DFT results

| Formula | Symmetry | Case | Theory | Result |
|---|---|---|---|---|
| α-gallium nitride | - | nearest-neighbor Si_Ga–Mn_Ga pair, charge 0, Cs symmetry, local vibrational mode: the 5th highest of 8, mostly of atoms other than the defect's Si, in a phonon gap | r2SCAN | squared amplitude of the normalised mass-weighted eigenvector on one N atom at a distance of 1.74 Å from the defect Si 0.57; squared amplitude of the normalised mass-weighted eigenvector on one N atom at a distance of 1.79 Å from the defect Si 0.15; fraction of the mode's kinetic energy on an N atom 1.78 Å from the defect's Si (larger fraction of 2 such atoms) 0.06; proportion of the vibrational mode's kinetic energy carried by an N neighbour 1.78 Å away from the Si of the defect (lesser share of 2 such neighbours) 0.04; kinetic energy distribution (KED) fraction for one manganese atom in the vicinity of the defect 0.03 |
| zinc-blende GaP | F-43m | N on P's site next to a vacancy of P, charge +3, Cs symmetry, local vibrational mode: the 2nd highest of 3 | r2SCAN | proportion of the vibrational mode's kinetic energy localised on the nitrogen of the defect 0.90; angular deviation from ⟨110⟩ of the motion of the nitrogen atom in the defect 0 degrees |
| CuAu-type In₀.₅Ga₀.₅As | - | nearest-neighbor V_As–Si_Ga pair, In and Ga in alternate (001) planes (the real alloy is mostly random), charge 0, Cs symmetry, local vibrational mode: the highest of 3 | r2SCAN | proportion of the vibrational mode's kinetic energy localised on the silicon of the defect 0.70; squared amplitude of the normalised mass-weighted eigenvector on one As atom at a distance of 2.45 Å from the defect Si 0.19; fraction of the mode's kinetic energy on an As atom 2.48 Å from the defect's Si (larger fraction of 2 such atoms) 0.04; proportion of the vibrational mode's kinetic energy carried by an As neighbour 2.48 Å away from the Si of the defect (lesser share of 2 such neighbours) 0.04; angle between the c axis and the displacement of the defect Si atom 40 degrees |
| 4H-silicon carbide | - | nearest-neighbor Si_C–C_Si pair, 4H polytype, charge +1, Cs symmetry, local vibrational mode: the 4th highest of 5, mostly of atoms other than the defect's C and Si, in a phonon gap | r2SCAN | fractional contribution to the mode kinetic energy from one C neighbor 1.67 Å from the defect's C 0.29; squared amplitude of the normalized mass-weighted eigenvector on a nearby C atom (larger value of 2 such atoms) 0.09; proportion of the vibrational mode's kinetic energy localised on the carbon of the defect 0.09; fractional contribution to the mode kinetic energy from one C neighbor 1.66 Å from the defect's C 0.07; fraction of the mode's kinetic energy on a nearby C atom (smaller contribution of 2 such atoms) 0.06; fractional contribution to the mode kinetic energy from one C neighbor 1.65 Å from the defect's C 0.03 |